First-principles data

crystal	system	method	remark	result
CaTiO3 (perovskite, 8 f.u.) with Ca-for-Ti substitution (×1) and O vacancy (×1)	most stable configuration found, fully relaxed, P1 symmetry, pseudocubic a ≤ b ≤ c	PBEsol on r2SCAN+rVV10 geometries	not checked against measurements	average a-axis dynamical effective charge of calcium 2.48 e; site-averaged b-axis Born effective charge of calcium 2.52 e; mean calcium Born dynamical charge along c 2.48 e; average a-axis dynamical effective charge of titanium 6.12 e; site-averaged b-axis Born effective charge of titanium 5.68 e; mean titanium Born dynamical charge along c 6.01 e
perovskite-type SrTiO3 in which calcium replaces 7 of the strontium atoms in 8 formula units	one quasirandom cell at its zero-stress lattice parameters, Pm space group, pseudocubic axes ordered a ≤ b ≤ c	PBEsol on r2SCAN+rVV10 geometries	not checked against measurements	average a-axis dynamical effective charge of calcium 2.43 e; site-averaged b-axis Born effective charge of calcium 2.43 e; mean calcium Born dynamical charge along c 2.50 e; average a-axis dynamical effective charge of strontium 2.45 e; site-averaged b-axis Born effective charge of strontium 2.64 e; mean strontium Born dynamical charge along c 2.33 e
8-formula-unit CaTiO3 perovskite supercell with 3 Y substituted for Ca and 3 Al for Ti	single stress-free SQS cell, P1, axes a_pc ≤ b_pc ≤ c_pc	PBEsol on r2SCAN+rVV10 geometries	not checked against measurements	average a-axis dynamical effective charge of calcium 2.45 e; site-averaged b-axis Born effective charge of calcium 2.50 e; mean calcium Born dynamical charge along c 2.57 e; average a-axis dynamical effective charge of yttrium 3.79 e; site-averaged b-axis Born effective charge of yttrium 3.93 e; mean yttrium Born dynamical charge along c 3.83 e
Ca-alloyed RP Sr3Ti2O7 (4 Sr → Ca per 2 f.u.)	lowest arrangement found, stress-free, space group Cmc21, the ideal Ruddlesden-Popper cell's axes a ≤ b	PBEsol on r2SCAN+rVV10 geometries	not checked against measurements	average a-axis dynamical effective charge of calcium 2.31 e; site-averaged b-axis Born effective charge of calcium 2.31 e; mean calcium Born dynamical charge along c 2.88 e; average a-axis dynamical effective charge of strontium 2.58 e; site-averaged b-axis Born effective charge of strontium 2.58 e; mean strontium Born dynamical charge along c 2.18 e
perovskite CaTiO3 with 2 Nb for Ti and 1 Ca vacancy in 8 formula units	lowest arrangement found, stress-free, space group P1, pseudocubic axes a ≤ b ≤ c	PBEsol on r2SCAN+rVV10 geometries	not checked against measurements	average a-axis dynamical effective charge of calcium 2.42 e; site-averaged b-axis Born effective charge of calcium 2.43 e; mean calcium Born dynamical charge along c 2.48 e; average a-axis dynamical effective charge of niobium 7.88 e; site-averaged b-axis Born effective charge of niobium 7.62 e; mean niobium Born dynamical charge along c 7.48 e
perovskite CaTiO3 with 1 V_Ti + 2 V_O per 8 f.u.	most stable configuration found, fully relaxed, P1 symmetry, pseudocubic a ≤ b ≤ c	PBEsol on r2SCAN+rVV10 geometries	not checked against measurements	average a-axis dynamical effective charge of calcium 2.49 e; site-averaged b-axis Born effective charge of calcium 2.46 e; mean calcium Born dynamical charge along c 2.33 e; average a-axis dynamical effective charge of titanium 5.76 e; site-averaged b-axis Born effective charge of titanium 5.90 e; mean titanium Born dynamical charge along c 6.06 e
perovskite phase of CaZrO3	(001) film at +3% biaxial strain, space group Cc, pseudocubic axes a ≤ b	PBEsol on r2SCAN+rVV10 geometries	not checked against measurements	average a-axis dynamical effective charge of calcium 2.44 e; site-averaged b-axis Born effective charge of calcium 2.44 e; mean calcium Born dynamical charge along c 2.40 e; average a-axis dynamical effective charge of zirconium 5.54 e; site-averaged b-axis Born effective charge of zirconium 5.54 e; mean zirconium Born dynamical charge along c 5.68 e
perovskite CaTiO3 with 2 Sn for Ti in 8 formula units	one quasi-random cell, stress-free, space group P21, pseudocubic axes a ≤ b ≤ c	PBEsol on r2SCAN+rVV10 geometries	not checked against measurements	average a-axis dynamical effective charge of calcium 2.41 e; site-averaged b-axis Born effective charge of calcium 2.48 e; mean calcium Born dynamical charge along c 2.43 e; average a-axis dynamical effective charge of tin 4.14 e; site-averaged b-axis Born effective charge of tin 5.02 e; mean tin Born dynamical charge along c 5.11 e
perovskite SrTiO3 with 1 Ca for Ti and 1 O vacancy in 4 formula units	lowest arrangement found, stress-free, space group Cm, pseudocubic axes a ≤ b ≤ c	PBEsol on r2SCAN+rVV10 geometries	not checked against measurements; the perovskite cell is partly reconstructed	average a-axis dynamical effective charge of calcium 2.56 e; site-averaged b-axis Born effective charge of calcium 2.48 e; mean calcium Born dynamical charge along c 3.33 e; average a-axis dynamical effective charge of oxygen -2.70 e; site-averaged b-axis Born effective charge of oxygen -2.63 e; mean oxygen Born dynamical charge along c -2.50 e
MgO:Ca (rock salt, 4 Ca_Mg in 16 f.u.)	single stress-free SQS cell, P1, axes a_pc ≤ b_pc ≤ c_pc	PBEsol on r2SCAN+rVV10 geometries	not checked against measurements	average a-axis dynamical effective charge of calcium 2.30 e; site-averaged b-axis Born effective charge of calcium 2.28 e; mean calcium Born dynamical charge along c 2.38 e; average a-axis dynamical effective charge of magnesium 2.02 e; site-averaged b-axis Born effective charge of magnesium 2.02 e; mean magnesium Born dynamical charge along c 2.02 e
perovskite CaTiO3 with 1 Hf for Ti in 8 formula units	stress-free, space group P1, pseudocubic axes a ≤ b ≤ c	PBEsol on r2SCAN+rVV10 geometries	not checked against measurements	average a-axis dynamical effective charge of calcium 2.41 e; site-averaged b-axis Born effective charge of calcium 2.46 e; mean calcium Born dynamical charge along c 2.45 e; average a-axis dynamical effective charge of titanium 6.71 e; site-averaged b-axis Born effective charge of titanium 6.65 e; mean titanium Born dynamical charge along c 6.56 e
perovskite CaTiO3 with 1 N for O and 1 F for O in 8 formula units	lowest arrangement found, stress-free, space group P1, pseudocubic axes a ≤ b ≤ c	PBEsol on r2SCAN+rVV10 geometries	not checked against measurements	average a-axis dynamical effective charge of calcium 2.40 e; site-averaged b-axis Born effective charge of calcium 2.44 e; mean calcium Born dynamical charge along c 2.48 e; average a-axis dynamical effective charge of titanium 6.73 e; site-averaged b-axis Born effective charge of titanium 6.71 e; mean titanium Born dynamical charge along c 6.35 e